Simulation summary

clean Ir(111) surface, surface Ir atom (bonded to 9 Ir, and to Si of the adsorbate; 0.1 Å above the adsorbate-free surface's top heavy atom) beside the adsorbed product of the step SiHMe3 → SiMe3* + H*, adsorbed at an areal density of 0.98/nm² by r²SCAN on r²SCAN+rVV10 geometries (remark: the product may have lower forms) -> ground-state q_Bader(Ir) -0.53 e, q_Bader(Ir) with the core hole (hole charge included) -0.64 e